Relaxed structures from a DFT study of these cases:
- the reaction Zr(CF3COO)3* + F* + CF3COOH(g) → Zr(CF3COO)4* + HF(g) at a top Zr atom (originally bonded to 6 F; already out on the surface, 6.4 Å from its lattice site) on fluorinated monoclinic ZrO2(-111), with 18.0 F per nm²
- the reaction Zr(CF3COO)4* → Zr vacancy + Zr(CF3COO)4(g) at a top Zr atom (originally bonded to 6 F; already out on the surface, 6.4 Å from its lattice site) on fluorinated monoclinic ZrO2(-111), with 18.0 F per nm²
- the reaction Zr* + 4 F* → Zr vacancy + ZrF4(g) at a top Zr atom (originally bonded to 6 F; already out on the surface, 6.4 Å from its lattice site) on fluorinated monoclinic ZrO2(-111), with 18.0 F per nm²
- the reaction Zr* + 4 F* + 4 CF3COOH(g) → Zr vacancy + Zr(CF3COO)4(g) + 4 HF(g) at a top Zr atom (originally bonded to 6 F; already out on the surface, 6.4 Å from its lattice site) on fluorinated monoclinic ZrO2(-111), with 18.0 F per nm²
- a top Zr atom (originally bonded to 6 F; already out on the surface, 6.4 Å from its lattice site) carrying 3 CF3COO (the surface has 3 F fewer) on fluorinated monoclinic ZrO2(-111), with 18.0 F per nm²
- a top Zr atom (originally bonded to 6 F; already out on the surface, 6.4 Å from its lattice site) carrying 4 CF3COO (the surface has 4 F fewer) on fluorinated monoclinic ZrO2(-111), with 18.0 F per nm²

They can include metastable forms and reference structures, such as a clean host or a free molecule. Learned potentials proposed many of the starting structures, and made any amorphous part.

A slab (C8F56O56Zr36), relaxed in r2SCAN+rVV10 with the first 48 atoms held:
156
Lattice="11.9703 0 0 -4.9808 11.1149 0 0 0 30" pbc="T T F"
F 9.416 1.998 6.005
F 3.769 5.708 6.004
F -1.879 9.416 6
F 6.556 1.361 6.582
F 0.907 5.067 6.582
F 7.224 8.771 6.582
F 2.499 2.951 6.812
F 8.819 6.657 6.812
F 3.168 10.36 6.813
F -0.054 2.424 6.918
F 6.268 6.127 6.92
F 0.618 9.832 6.919
F 1.662 0.015 7.116
F 7.983 3.722 7.116
F 2.332 7.427 7.116
F 10.669 0.321 7.457
F 5.018 4.027 7.457
F -0.633 7.733 7.457
Zr 9.733 2.516 7.792
Zr 4.082 6.221 7.793
Zr -1.568 9.925 7.79
O 4.276 0.652 7.855
O -1.375 4.358 7.854
O 4.945 8.062 7.856
Zr 6.382 0.217 8.083
Zr 0.73 3.923 8.081
Zr 7.05 7.628 8.082
Zr 3.832 2.529 8.253
Zr -1.818 6.235 8.253
Zr 4.502 9.94 8.254
F 8.421 0.907 8.529
F 2.77 4.612 8.528
F -2.88 8.319 8.529
Zr 0.496 0.382 8.725
Zr 6.815 4.087 8.724
Zr 1.165 7.793 8.724
F 1.828 2.098 8.913
F 8.149 5.802 8.914
F 2.499 9.507 8.915
O 5.924 2.207 8.965
O 0.273 5.912 8.964
O 6.593 9.617 8.966
O -0.662 2.122 9.224
O 5.658 5.827 9.225
O 0.008 9.533 9.225
O 8.57 3.279 9.473
O 2.92 6.984 9.473
O -2.73 10.69 9.473
O 3.858 2.996 10.204
O -1.778 6.688 10.211
O 4.531 10.405 10.19
O 6.642 0.23 10.508
O 1.034 3.95 10.516
O 7.365 7.676 10.543
O 0.249 0.293 10.811
O 6.542 4.019 10.849
O 0.903 7.711 10.838
Zr -0.101 5.679 11.127
Zr 5.533 2.03 11.158
O -1.433 4.139 11.2
O 4.93 7.882 11.208
Zr 6.24 9.46 11.15
O 4.228 0.466 11.306
Zr 6.057 6.091 11.332
Zr -0.32 2.322 11.393
Zr 0.389 9.784 11.361
Zr 8.593 3.571 11.516
Zr 2.99 7.295 11.472
O 9.689 1.746 11.595
O 4.095 5.467 11.629
O -1.557 9.157 11.638
Zr -2.701 10.972 11.559
Zr 8.416 0.156 11.726
Zr 2.799 3.856 11.76
Zr -2.848 7.579 11.768
O 8.134 5.651 12.026
O 1.849 1.936 12.062
O 2.458 9.322 12.056
O 7.278 1.942 12.355
O 1.716 5.724 12.364
O -3.974 9.402 12.419
O 4.487 2.917 12.724
O -1.13 6.511 12.718
O 5.096 10.242 12.672
F 0.158 3.516 13.123
O -0.289 1.114 13.296
O 6.165 6.515 13.381
O 0.547 10.275 13.409
O 8.678 3.723 13.579
O 3.378 7.492 13.615
O 2.529 0.069 13.746
O 8.134 0.082 13.921
O -3.146 7.409 13.943
O 2.457 3.792 14.014
F 0.835 7.649 13.957
Zr 1.348 1.85 14.117
Zr 7.876 5.515 14.142
Zr 2.261 9.309 14.17
F 6.374 3.935 14.254
Zr 2.233 5.877 14.406
Zr 10.353 0.029 14.516
Zr 7.831 2.115 14.544
F 5.647 1.514 14.629
F 6.434 8.972 14.623
Zr -1.114 7.011 14.665
Zr -3.404 9.419 14.732
Zr 4.42 3.417 14.762
O -1.365 8.964 14.767
O 9.678 1.765 15.024
O 4.149 5.437 14.98
Zr 5.075 7.284 15.042
F -2.266 5.397 15.178
F 0.367 5.543 15.203
F 4.117 9.294 15.22
Zr -0.622 10.894 15.155
F 0.44 0.083 15.321
F 3.216 1.802 15.38
F 6.81 6.181 15.758
F 2.406 7.33 15.846
F 1.062 9.673 15.76
O 0.524 2.711 15.925
F 8.072 3.71 16.102
F -2.387 10.582 16.212
F -3.734 8.437 16.366
O 7.441 1.047 16.502
F 5.162 3.296 16.536
O 5.389 10.846 16.747
F 2.473 4.53 16.793
F 4.831 0.4 16.903
C 0.353 3.479 16.886
O -1.278 7.08 16.877
F 5.016 7.491 16.922
O -0.725 3.946 17.297
C 10.509 0.468 17.732
C 7.339 1.278 17.715
C 1.62 3.897 17.671
C -2.129 6.759 17.726
O 9.182 5.683 17.771
O 10.127 1.664 17.853
Zr 9.24 3.577 17.877
F 2.252 2.831 18.13
F 1.925 10.062 18.121
O 7.559 2.381 18.298
F 1.363 4.736 18.648
F -1.915 8.95 18.633
F -4.347 11.034 18.592
C 7.072 0.117 18.711
C -2.366 7.734 18.906
C 6.32 10.985 18.922
F 5.977 9.725 19.139
F 8.319 7.797 19.229
F 8.18 0.028 19.487
F 6.038 0.384 19.494
F 9.425 3.832 19.728
F 11.121 0.578 20.035
F -1.682 7.249 19.959

A slab (C8F56O56Zr36), relaxed in r2SCAN+rVV10 with the first 48 atoms held:
156
Lattice="11.9703 0 0 -4.9808 11.1149 0 0 0 30" pbc="T T F"
F 9.416 1.998 6.005
F 3.769 5.708 6.004
F -1.879 9.416 6
F 6.556 1.361 6.582
F 0.907 5.067 6.582
F 7.224 8.771 6.582
F 2.499 2.951 6.812
F 8.819 6.657 6.812
F 3.168 10.36 6.813
F -0.054 2.424 6.918
F 6.268 6.127 6.92
F 0.618 9.832 6.919
F 1.662 0.015 7.116
F 7.983 3.722 7.116
F 2.332 7.427 7.116
F 10.669 0.321 7.457
F 5.018 4.027 7.457
F -0.633 7.733 7.457
Zr 9.733 2.516 7.792
Zr 4.082 6.221 7.793
Zr -1.568 9.925 7.79
O 4.276 0.652 7.855
O -1.375 4.358 7.854
O 4.945 8.062 7.856
Zr 6.382 0.217 8.083
Zr 0.73 3.923 8.081
Zr 7.05 7.628 8.082
Zr 3.832 2.529 8.253
Zr -1.818 6.235 8.253
Zr 4.502 9.94 8.254
F 8.421 0.907 8.529
F 2.77 4.612 8.528
F -2.88 8.319 8.529
Zr 0.496 0.382 8.725
Zr 6.815 4.087 8.724
Zr 1.165 7.793 8.724
F 1.828 2.098 8.913
F 8.149 5.802 8.914
F 2.499 9.507 8.915
O 5.924 2.207 8.965
O 0.273 5.912 8.964
O 6.593 9.617 8.966
O -0.662 2.122 9.224
O 5.658 5.827 9.225
O 0.008 9.533 9.225
O 8.57 3.279 9.473
O 2.92 6.984 9.473
O -2.73 10.69 9.473
O 3.83 2.974 10.197
O -1.803 6.62 10.234
O 4.53 10.372 10.188
O 6.607 0.234 10.484
O 0.981 3.943 10.548
O 7.368 7.667 10.542
O 0.239 0.256 10.818
O 6.541 4.018 10.846
O 0.897 7.718 10.845
Zr 6.243 9.427 11.149
Zr 5.479 2.043 11.162
Zr -0.086 5.722 11.174
O 4.204 0.459 11.334
Zr -0.33 2.297 11.319
Zr 6.065 6.09 11.341
O 4.935 7.887 11.265
Zr 0.377 9.784 11.349
O 9.646 1.739 11.469
Zr 8.586 3.562 11.515
O -1.353 4.114 11.529
Zr 2.981 7.274 11.509
O 4.109 5.467 11.567
O -1.581 9.152 11.588
Zr -2.705 10.939 11.57
Zr 8.397 0.17 11.676
Zr 2.804 3.892 11.776
Zr -2.837 7.544 11.829
O 8.147 5.629 12.046
O 2.461 9.359 12.028
O 1.729 1.944 12.075
O 7.228 1.93 12.32
O 1.735 5.731 12.347
O -3.966 9.345 12.461
O 4.418 2.908 12.732
O -1.121 6.66 12.729
O 5.143 10.348 12.664
O -0.437 1.447 13.311
O 6.202 6.516 13.381
O 0.522 10.204 13.416
O 8.589 3.649 13.545
O 3.308 7.55 13.61
O 2.532 0.031 13.744
O 8.161 0.164 13.891
O 2.292 3.7 13.862
Zr 1.369 1.817 14.138
O -3.147 7.263 14.092
Zr 2.276 9.325 14.134
F 6.258 3.861 14.186
Zr 7.791 5.451 14.179
F 0.889 7.6 14.213
F 0.19 5.155 14.284
Zr 10.326 0.092 14.485
Zr 7.622 2.121 14.49
F 6.349 8.976 14.504
F 5.52 1.472 14.599
O 4.187 5.418 14.65
Zr 2.142 5.805 14.628
Zr 4.267 3.444 14.839
Zr -1.074 6.866 14.779
Zr -3.429 9.311 14.764
O -1.369 8.854 14.859
F -2.077 5.012 15.11
Zr 5.007 7.296 15.064
F 0.408 0.063 15.159
O 9.596 1.878 15.168
F 4.105 9.414 15.204
Zr -0.656 10.806 15.181
F 3.095 1.792 15.466
F 0.093 2.794 15.486
F 6.714 6.082 15.776
F 1.149 9.704 15.779
F 8.008 3.734 15.901
F 2.937 7.248 15.926
F 2.487 4.478 16.168
F -2.46 10.528 16.198
O 7.351 1.169 16.435
O 0.53 6.39 16.369
F 7.898 8.594 16.398
F 5.193 3.322 16.507
Zr 10.121 3.293 16.562
O 5.474 10.921 16.724
O -2.026 6.891 16.807
F 4.76 0.328 16.909
F 5.237 7.702 16.891
O -0.229 4.523 17.345
C 0.467 5.542 17.318
C 11.007 0.492 17.61
C 7.85 1.401 17.557
O 11.153 1.743 17.622
O 9.28 4.944 17.726
C -2.583 6.195 17.686
O 8.723 2.257 17.839
F 2.042 10.429 18.326
F 2.233 6.701 18.442
C 1.225 5.872 18.626
F -3.996 10.847 18.648
C 7.37 0.526 18.744
F 7.425 6.902 18.776
C 6.646 10.866 18.82
C 8.751 6.938 18.889
F -2.812 8.199 18.948
F 6.197 9.626 18.911
F 1.65 4.768 19.221
F 6.332 1.107 19.34
F 0.31 6.47 19.421
F 8.363 0.397 19.631
F 11.354 0.403 19.952
F 9.103 6.322 20.024

A slab (C8F56O56Zr36), relaxed in r2SCAN+rVV10 with the first 48 atoms held:
156
Lattice="11.9703 0 0 -4.9808 11.1149 0 0 0 30" pbc="T T F"
F 9.416 1.998 6.005
F 3.769 5.708 6.004
F -1.879 9.416 6
F 6.556 1.361 6.582
F 0.907 5.067 6.582
F 7.224 8.771 6.582
F 2.499 2.951 6.812
F 8.819 6.657 6.812
F 3.168 10.36 6.813
F -0.054 2.424 6.918
F 6.268 6.127 6.92
F 0.618 9.832 6.919
F 1.662 0.015 7.116
F 7.983 3.722 7.116
F 2.332 7.427 7.116
F 10.669 0.321 7.457
F 5.018 4.027 7.457
F -0.633 7.733 7.457
Zr 9.733 2.516 7.792
Zr 4.082 6.221 7.793
Zr -1.568 9.925 7.79
O 4.276 0.652 7.855
O -1.375 4.358 7.854
O 4.945 8.062 7.856
Zr 6.382 0.217 8.083
Zr 0.73 3.923 8.081
Zr 7.05 7.628 8.082
Zr 3.832 2.529 8.253
Zr -1.818 6.235 8.253
Zr 4.502 9.94 8.254
F 8.421 0.907 8.529
F 2.77 4.612 8.528
F -2.88 8.319 8.529
Zr 0.496 0.382 8.725
Zr 6.815 4.087 8.724
Zr 1.165 7.793 8.724
F 1.828 2.098 8.913
F 8.149 5.802 8.914
F 2.499 9.507 8.915
O 5.924 2.207 8.965
O 0.273 5.912 8.964
O 6.593 9.617 8.966
O -0.662 2.122 9.224
O 5.658 5.827 9.225
O 0.008 9.533 9.225
O 8.57 3.279 9.473
O 2.92 6.984 9.473
O -2.73 10.69 9.473
O 3.827 2.973 10.195
O -1.799 6.632 10.222
O 4.531 10.379 10.197
O 6.624 0.233 10.489
O 0.979 3.932 10.548
O 7.36 7.667 10.532
O 0.238 0.27 10.829
O 6.538 4.013 10.84
O 0.907 7.721 10.85
Zr 5.485 2.037 11.143
Zr -0.088 5.722 11.171
Zr 6.242 9.434 11.16
O 4.22 0.452 11.322
Zr -0.32 2.311 11.335
Zr 6.058 6.09 11.327
O 4.933 7.897 11.272
Zr 0.4 9.78 11.368
O 9.658 1.747 11.503
Zr 8.588 3.568 11.516
O -1.364 4.119 11.49
Zr 2.976 7.265 11.517
Zr -2.69 10.924 11.543
O 4.096 5.456 11.555
O -1.557 9.143 11.588
Zr 8.409 0.167 11.691
Zr 2.791 3.889 11.778
Zr -2.835 7.545 11.81
O 8.136 5.632 12.029
O 1.741 1.928 12.064
O 2.493 9.362 12.056
O 7.232 1.939 12.315
O 1.72 5.702 12.35
O -3.952 9.344 12.427
O 4.409 2.904 12.713
O -1.155 6.616 12.712
O 5.214 10.432 12.691
O -0.44 1.671 13.44
O 6.138 6.443 13.362
O 0.563 10.23 13.419
O 8.588 3.663 13.565
O 3.35 7.523 13.578
O 2.56 0.007 13.701
O 8.184 0.215 13.918
O 2.304 3.68 13.914
F 0.866 7.633 13.95
Zr 1.466 1.747 14.131
F 6.234 3.887 14.092
O -3.169 7.264 14.057
Zr 7.769 5.479 14.157
Zr 2.294 9.269 14.176
F 0.124 5.063 14.279
Zr 10.297 0.256 14.494
Zr 7.587 2.138 14.464
F 6.406 8.805 14.455
F 5.564 1.472 14.56
Zr 2.039 5.843 14.674
Zr 4.295 3.466 14.773
O 4.102 5.442 14.803
Zr -1.071 6.849 14.763
O -1.376 8.846 14.82
Zr -3.443 9.27 14.756
Zr 4.988 7.309 15.041
F -4.606 11.072 14.991
F 4.184 9.447 15.119
Zr -0.646 10.784 15.151
O 9.528 2.003 15.312
F -2.211 5.08 15.253
F 3.265 1.734 15.357
F 6.717 6.154 15.76
F 2.76 7.513 15.811
F 1.119 9.668 15.776
F 7.78 3.817 15.917
O 0.791 2.349 16.083
F 0.498 6.572 16.062
F -2.496 10.556 16.146
F 2.258 4.644 16.252
F 7.924 8.568 16.415
O 7.269 1.135 16.457
F 5.197 3.299 16.46
O 5.505 10.934 16.64
Zr 9.622 3.379 16.847
O -1.908 7.036 16.85
F 4.737 0.293 16.898
F 5.092 7.638 16.899
C 0.651 3.159 17.024
O -0.332 3.939 17.134
C 7.479 1.454 17.641
C 10.66 0.463 17.695
C -2.438 6.431 17.785
O 10.538 1.701 17.857
F 2.804 2.617 17.905
O 9.295 5.184 17.866
O 8.13 2.463 18.038
C 1.606 3.064 18.245
F 1.801 10.403 18.343
F -4.565 10.394 18.741
C 7.001 0.518 18.783
F 1.71 4.226 18.869
C 6.128 10.744 18.923
C -2.883 7.249 19.023
F -2.431 8.493 18.962
F 5.386 9.648 19.025
F 1.053 2.175 19.093
F 7.755 7.262 19.087
F 5.904 1.004 19.353
F 7.975 0.46 19.707
F 11.009 0.332 20.046
F -2.407 6.671 20.133

A slab (C8F56O56Zr36), relaxed in r2SCAN+rVV10 with the first 48 atoms held:
156
Lattice="11.9703 0 0 -4.9808 11.1149 0 0 0 30" pbc="T T F"
F 9.416 1.998 6.005
F 3.769 5.708 6.004
F -1.879 9.416 6
F 6.556 1.361 6.582
F 0.907 5.067 6.582
F 7.224 8.771 6.582
F 2.499 2.951 6.812
F 8.819 6.657 6.812
F 3.168 10.36 6.813
F -0.054 2.424 6.918
F 6.268 6.127 6.92
F 0.618 9.832 6.919
F 1.662 0.015 7.116
F 7.983 3.722 7.116
F 2.332 7.427 7.116
F 10.669 0.321 7.457
F 5.018 4.027 7.457
F -0.633 7.733 7.457
Zr 9.733 2.516 7.792
Zr 4.082 6.221 7.793
Zr -1.568 9.925 7.79
O 4.276 0.652 7.855
O -1.375 4.358 7.854
O 4.945 8.062 7.856
Zr 6.382 0.217 8.083
Zr 0.73 3.923 8.081
Zr 7.05 7.628 8.082
Zr 3.832 2.529 8.253
Zr -1.818 6.235 8.253
Zr 4.502 9.94 8.254
F 8.421 0.907 8.529
F 2.77 4.612 8.528
F -2.88 8.319 8.529
Zr 0.496 0.382 8.725
Zr 6.815 4.087 8.724
Zr 1.165 7.793 8.724
F 1.828 2.098 8.913
F 8.149 5.802 8.914
F 2.499 9.507 8.915
O 5.924 2.207 8.965
O 0.273 5.912 8.964
O 6.593 9.617 8.966
O -0.662 2.122 9.224
O 5.658 5.827 9.225
O 0.008 9.533 9.225
O 8.57 3.279 9.473
O 2.92 6.984 9.473
O -2.73 10.69 9.473
O 3.836 2.974 10.204
O -1.81 6.619 10.213
O 4.525 10.377 10.193
O 6.622 0.225 10.491
O 0.995 3.931 10.536
O 7.348 7.667 10.539
O 0.246 0.279 10.821
O 6.533 4.009 10.848
O 0.904 7.714 10.845
Zr 5.523 2.024 11.136
Zr -0.092 5.716 11.144
Zr 6.227 9.444 11.161
O 4.23 0.461 11.346
Zr -0.321 2.3 11.344
Zr 6.053 6.09 11.347
O 4.917 7.885 11.271
Zr 0.387 9.779 11.363
O 9.663 1.739 11.494
Zr 8.588 3.559 11.527
O -1.352 4.118 11.511
Zr 2.971 7.257 11.515
O 4.083 5.445 11.585
O -1.577 9.159 11.572
Zr -2.696 10.943 11.552
Zr 8.415 0.161 11.714
Zr 2.783 3.875 11.767
Zr -2.858 7.569 11.782
O 8.125 5.636 12.038
O 2.471 9.335 12.049
O 1.771 1.958 12.082
O 7.248 1.925 12.32
O 1.682 5.683 12.375
O -3.97 9.389 12.417
O 4.431 2.892 12.733
O -1.094 6.679 12.668
O 5.182 10.379 12.68
O -0.389 1.574 13.374
O 6.107 6.469 13.382
O 0.515 10.148 13.441
O 8.608 3.662 13.553
O 3.295 7.476 13.609
O 2.571 0.026 13.735
O 8.121 0.119 13.909
O -3.177 7.356 13.937
O 2.359 3.689 13.986
F 6.274 3.877 14.143
Zr 1.439 1.744 14.154
Zr 7.784 5.466 14.172
Zr 2.279 9.284 14.158
F 0.855 7.577 14.405
Zr 10.305 0.15 14.55
Zr 7.732 2.115 14.54
F 0.096 5.226 14.522
Zr 2.116 5.791 14.646
F 6.437 8.824 14.599
F 5.622 1.468 14.671
Zr 4.359 3.383 14.726
Zr -1.178 6.908 14.683
Zr -3.435 9.306 14.781
O 4.121 5.344 14.918
O -1.379 8.893 14.899
F -2.332 5.314 15.079
Zr 4.977 7.274 15.086
F 4.161 9.378 15.138
F -4.576 11.096 15.062
O 9.568 1.797 15.202
Zr -0.631 10.803 15.225
F 3.281 1.758 15.434
F 6.669 6.102 15.769
F 1.228 9.811 15.814
O 0.608 2.472 15.938
F 7.919 3.885 15.885
F 2.838 7.374 15.904
F -2.494 10.597 16.202
F 1.738 5.038 16.379
F -3.69 8.298 16.383
F 7.476 1.657 16.601
O 5.202 3.449 16.677
O 5.575 10.769 16.667
O -1.103 6.665 16.837
F 5.197 7.694 16.917
F 4.785 0.313 16.963
C 0.164 2.839 17.048
O -1.001 3.183 17.29
Zr 8.838 3.019 17.655
O 9.407 5.169 17.674
C 10.177 0.019 17.8
C 5.693 3.891 17.751
C -1.682 6.043 17.772
F 2.387 2.624 17.888
F 3.776 5.288 17.981
O 9.535 1.045 18.097
O 6.829 3.696 18.205
C 1.122 2.778 18.263
C 4.781 4.751 18.668
F 6.643 9.485 18.711
F 0.76 1.704 18.988
F 1.008 3.862 19.017
C 5.549 10.187 18.98
F 5.483 5.72 19.24
C -1.266 6.493 19.197
F 0.023 6.825 19.232
F 4.522 9.353 19.175
F 8.955 3.128 19.52
F -1.997 7.567 19.526
F 4.274 3.962 19.625
F -1.49 5.531 20.084
F 5.746 10.887 20.095

A slab (C8F56O56Zr36), relaxed in r2SCAN+rVV10 with the first 48 atoms held:
156
Lattice="11.9703 0 0 -4.9808 11.1149 0 0 0 30" pbc="T T F"
F 9.416 1.998 6.005
F 3.769 5.708 6.004
F -1.879 9.416 6
F 6.556 1.361 6.582
F 0.907 5.067 6.582
F 7.224 8.771 6.582
F 2.499 2.951 6.812
F 8.819 6.657 6.812
F 3.168 10.36 6.813
F -0.054 2.424 6.918
F 6.268 6.127 6.92
F 0.618 9.832 6.919
F 1.662 0.015 7.116
F 7.983 3.722 7.116
F 2.332 7.427 7.116
F 10.669 0.321 7.457
F 5.018 4.027 7.457
F -0.633 7.733 7.457
Zr 9.733 2.516 7.792
Zr 4.082 6.221 7.793
Zr -1.568 9.925 7.79
O 4.276 0.652 7.855
O -1.375 4.358 7.854
O 4.945 8.062 7.856
Zr 6.382 0.217 8.083
Zr 0.73 3.923 8.081
Zr 7.05 7.628 8.082
Zr 3.832 2.529 8.253
Zr -1.818 6.235 8.253
Zr 4.502 9.94 8.254
F 8.421 0.907 8.529
F 2.77 4.612 8.528
F -2.88 8.319 8.529
Zr 0.496 0.382 8.725
Zr 6.815 4.087 8.724
Zr 1.165 7.793 8.724
F 1.828 2.098 8.913
F 8.149 5.802 8.914
F 2.499 9.507 8.915
O 5.924 2.207 8.965
O 0.273 5.912 8.964
O 6.593 9.617 8.966
O -0.662 2.122 9.224
O 5.658 5.827 9.225
O 0.008 9.533 9.225
O 8.57 3.279 9.473
O 2.92 6.984 9.473
O -2.73 10.69 9.473
O 3.851 2.964 10.2
O -1.813 6.642 10.214
O 4.531 10.378 10.202
O 6.673 0.244 10.539
O 1.009 3.943 10.539
O 7.327 7.645 10.559
O 0.222 0.298 10.827
O 6.544 4.006 10.827
O 0.889 7.693 10.839
Zr 5.56 2.016 11.135
Zr -0.109 5.737 11.154
Zr 6.208 9.444 11.176
O 4.25 0.446 11.256
Zr -0.281 2.359 11.28
O -1.401 4.162 11.337
O 4.902 7.869 11.284
Zr 0.389 9.775 11.344
Zr 6.038 6.08 11.384
O 9.748 1.762 11.532
Zr 8.599 3.564 11.492
Zr 2.962 7.253 11.523
Zr -2.681 10.944 11.526
O 4.077 5.427 11.628
O -1.576 9.13 11.569
Zr 8.463 0.174 11.763
Zr 2.793 3.836 11.787
Zr -2.877 7.569 11.792
O 2.457 9.294 12.019
O 1.764 1.874 12.069
O 8.079 5.594 12.101
O 7.363 2.011 12.353
O 1.659 5.681 12.4
O -3.981 9.395 12.375
O 4.464 2.824 12.675
O -1.135 6.625 12.725
O 5.164 10.33 12.733
F -0.095 2.811 13.345
O 6.085 6.552 13.441
O 0.46 10.129 13.396
O 2.704 0.017 13.638
F 8.902 3.805 13.638
O 3.244 7.438 13.666
O 3.074 11.107 13.831
O 2.464 3.721 13.923
O -3.222 7.45 13.908
Zr 2.172 9.271 14.129
Zr 1.493 1.672 14.18
O 6.476 3.879 14.189
Zr 7.682 5.506 14.245
O 0.156 0.183 14.297
F 9.849 1.742 14.274
F 0.795 7.585 14.354
Zr 7.642 2.044 14.648
Zr 4.607 3.343 14.647
Zr 2.116 5.713 14.564
Zr -3.565 9.499 14.647
F 0.076 5.308 14.745
Zr -1.273 7.03 14.711
F 6.238 8.935 14.73
Zr 5.147 10.944 14.758
O 5.733 1.463 14.875
O 4.143 5.311 14.992
O -1.473 8.999 14.983
Zr 4.885 7.192 15.207
Zr -0.631 10.915 15.17
F 3.285 1.794 15.311
F 3.949 9.272 15.372
F 9.407 5.598 15.466
F 1.155 9.842 15.801
F 0.735 2.523 15.915
F 6.664 6.161 15.868
F 2.704 7.13 15.989
F -2.878 10.961 15.984
F 8.571 0.715 16.051
F 8.073 3.302 16.076
F -3.807 8.535 16.295
F 1.887 4.703 16.448
O 11.016 0.114 16.717
O 4.683 3.263 16.872
O -0.725 6.866 16.851
F 5.076 7.652 17.035
F 4.46 0.17 17.051
O -0.582 4.796 17.698
C 11.388 0.503 17.837
C 4.107 2.753 17.837
Zr 0.969 3.415 17.797
C -0.865 6.03 17.751
O 2.852 2.596 17.967
O -0.165 1.649 18.145
F 6.196 2.027 18.692
F 7.331 9.673 18.783
F 9.148 6.212 19.012
F 5.182 9.939 18.96
C 6.357 10.565 18.978
C 4.963 2.343 19.057
O 1.862 5.028 19.069
C -1.523 6.515 19.07
F -1.381 7.819 19.229
F 4.419 1.333 19.721
F 5.013 3.412 19.875
O 0.811 3.354 20.001
C 1.45 4.438 20.103
F -0.986 5.885 20.125
F 11.508 0.022 20.165
F 1.843 6.347 21.436
C 1.764 5.021 21.492
F 2.946 4.535 21.895
F 0.833 4.673 22.373

A slab (C8F56O56Zr36), relaxed in r2SCAN+rVV10 with the first 48 atoms held:
156
Lattice="11.9703 0 0 -4.9808 11.1149 0 0 0 30" pbc="T T F"
F 9.416 1.998 6.005
F 3.769 5.708 6.004
F -1.879 9.416 6
F 6.556 1.361 6.582
F 0.907 5.067 6.582
F 7.224 8.771 6.582
F 2.499 2.951 6.812
F 8.819 6.657 6.812
F 3.168 10.36 6.813
F -0.054 2.424 6.918
F 6.268 6.127 6.92
F 0.618 9.832 6.919
F 1.662 0.015 7.116
F 7.983 3.722 7.116
F 2.332 7.427 7.116
F 10.669 0.321 7.457
F 5.018 4.027 7.457
F -0.633 7.733 7.457
Zr 9.733 2.516 7.792
Zr 4.082 6.221 7.793
Zr -1.568 9.925 7.79
O 4.276 0.652 7.855
O -1.375 4.358 7.854
O 4.945 8.062 7.856
Zr 6.382 0.217 8.083
Zr 0.73 3.923 8.081
Zr 7.05 7.628 8.082
Zr 3.832 2.529 8.253
Zr -1.818 6.235 8.253
Zr 4.502 9.94 8.254
F 8.421 0.907 8.529
F 2.77 4.612 8.528
F -2.88 8.319 8.529
Zr 0.496 0.382 8.725
Zr 6.815 4.087 8.724
Zr 1.165 7.793 8.724
F 1.828 2.098 8.913
F 8.149 5.802 8.914
F 2.499 9.507 8.915
O 5.924 2.207 8.965
O 0.273 5.912 8.964
O 6.593 9.617 8.966
O -0.662 2.122 9.224
O 5.658 5.827 9.225
O 0.008 9.533 9.225
O 8.57 3.279 9.473
O 2.92 6.984 9.473
O -2.73 10.69 9.473
O 3.84 2.951 10.204
O -1.81 6.64 10.211
O 4.53 10.406 10.194
O 6.67 0.234 10.533
O 1.005 3.945 10.538
O 7.335 7.632 10.555
O 0.225 0.303 10.828
O 6.551 4.009 10.82
O 0.898 7.7 10.848
Zr 5.55 2.021 11.133
Zr -0.106 5.737 11.156
Zr 6.221 9.437 11.154
O 4.252 0.461 11.289
Zr -0.264 2.356 11.294
O 4.907 7.871 11.263
O -1.397 4.151 11.358
Zr 6.032 6.073 11.352
Zr 0.394 9.78 11.354
Zr 8.612 3.545 11.489
Zr 2.967 7.255 11.525
Zr -2.686 10.962 11.544
O 9.758 1.75 11.623
O 4.059 5.444 11.575
O -1.573 9.141 11.566
Zr 8.455 0.154 11.771
Zr 2.8 3.845 11.799
Zr -2.858 7.578 11.784
O 2.477 9.315 12.046
O 1.75 1.9 12.089
O 8.093 5.566 12.102
O 7.347 1.998 12.319
O 1.656 5.67 12.401
O -3.973 9.395 12.358
O 4.543 2.955 12.68
O -1.151 6.612 12.717
O 5.145 10.29 12.681
F -0.178 2.717 13.392
O 6.037 6.445 13.404
O 0.475 10.101 13.397
O 2.71 0.063 13.635
F 8.837 3.719 13.692
O 3.242 7.426 13.658
O 2.446 3.706 13.925
O -3.245 7.438 13.899
O 8.085 0.021 13.956
Zr 1.481 1.69 14.244
Zr 7.675 5.55 14.196
Zr 2.161 9.236 14.155
O 0.177 0.154 14.251
F 0.773 7.57 14.283
Zr 7.546 2.015 14.626
O 6.556 3.86 14.576
Zr 2.086 5.706 14.577
F 6.252 8.835 14.616
O 5.634 1.419 14.703
Zr 4.577 3.344 14.704
F 0.048 5.299 14.744
Zr -1.29 7.017 14.723
Zr -3.561 9.49 14.653
Zr 5.231 10.876 14.701
F 9.75 1.713 14.782
O -1.494 8.997 14.91
O 4.121 5.321 14.998
Zr 4.866 7.19 15.229
Zr -0.653 10.914 15.171
F 3.267 1.828 15.372
F 3.962 9.246 15.358
F 9.38 5.563 15.461
F 6.71 6.294 15.826
F 1.152 9.833 15.808
F 0.721 2.466 15.992
F 2.614 7.175 15.959
F -2.851 10.955 15.959
F -3.819 8.551 16.296
F 1.903 4.68 16.404
F 7.798 1.835 16.492
F 5.771 10.785 16.538
O -0.618 7.08 16.756
O 4.809 3.259 16.864
F 4.489 0.176 17.035
F 4.954 7.514 17.079
O -0.305 5.139 17.803
C -0.415 6.378 17.774
C 4.192 2.855 17.872
Zr 1.001 3.446 17.901
O 2.957 2.673 17.964
O -1.027 2.627 18.158
O 0.691 1.321 18.484
C -0.546 1.527 18.561
F 9.289 0.506 18.74
F 6.201 2.064 18.861
C 5.032 2.615 19.149
O 2.137 4.995 19.081
C -0.308 7.19 19.092
F 0.829 7.884 19.08
F -1.332 8.03 19.188
C 10.505 0.522 19.28
F 6.034 10.416 19.277
F 5.246 3.816 19.716
F 4.379 1.85 20.015
O 0.89 3.519 20.101
C 1.684 4.498 20.144
F -0.314 6.382 20.156
F 10.394 0.939 20.554
F 2.52 6.316 21.401
C 2.133 5.05 21.509
F 3.169 4.316 21.94
F 1.149 4.965 22.398
